Computed values

Ba5AcZn2Ta4O18 (P2/m) by r2SCAN → magnetic moment per atom 0.0 μ_B/atom